Simulation summary

r2SCAN+rVV10 run on Ir₂VO₇ in Pna2₁ finished: energy of formation = -1.44 eV/atom
r2SCAN+rVV10 run on CuInAlTe₄ in P222₁ finished: energy of formation = -0.36 eV/atom
DFT (r2SCAN) run on DyZr₃N₂ in Imm2 (remark: 4f moments left out) finished: net moment = 0.00 μB/atom
r2SCAN+rVV10 run on Th₂BTe in R-3m finished: volume = 26.6 Å³/atom